DFT results

Within r²SCAN+rVV10, Pd(111)/rock salt-type KCl(001) (remark: this method failed a lab check: a work of adhesion's change between two substrates) is found to have an interfacial work of separation of 0.550 J m-2, a work of adhesion (capped at twice the metal surface energy) of 0.551 J m-2 and a wetting angle of 135 deg.
Within r²SCAN+rVV10, Ag(111) on Mo-ended MoC(0001) (tungsten carbide structure) is found to have an interfacial work of separation of 2.77 J m-2, a work of adhesion (capped at twice the metal surface energy) of 2.48 J m-2, a wetting angle of 0 deg and an equilibrium interfacial distance d0 of 2.51 Å.
Within r²SCAN+rVV10, the Al(111) (Fm-3m)/RbSmO2(10-14) (R-3m) interface, fit 4 (remark: this method failed a lab check: work of separation) is found to have an interfacial work of separation of 0.921 J m-2.
the Xe(111) (Fm-3m)/Si3N4(0001) (P63/m) interface, fit 2 was studied in r²SCAN+rVV10, where its interfacial work of separation equals 0.286 J m-2, its shortest distance across the interface equals 3.26 Å and its potential step due to the interface dipole equals -1.23 eV.
the MgF2(100) (P42/mnm)/KBrO3(11-20) (R3m) interface was studied in r²SCAN+rVV10, where its interfacial work of separation equals 0.571 J m-2, its shortest distance across the interface equals 2.13 Å and its potential step due to the interface dipole equals 2.27 eV.
Fm-3m Ca(110) on Cc Cu2SiSe3(010) was studied in r²SCAN+rVV10 (remark: this method failed a lab check: work of separation), where its interfacial work of separation equals 2.11 J m-2.
the K3P(10-10) (P63/mmc)/CuGaSe2(103) (I-42d) interface was studied in r²SCAN+rVV10, where its interfacial work of separation equals 1.07 J m-2, its shortest distance across the interface equals 2.30 Å and its potential step due to the interface dipole equals -3.13 eV.
the TiO2(101) (P42/mnm)/Mg3Sb2(10-11) (P-3m1) interface was studied in r²SCAN+rVV10, where its interfacial work of separation equals 1.03 J m-2, its shortest distance across the interface equals 2.00 Å and its potential step due to the interface dipole equals 0.584 eV.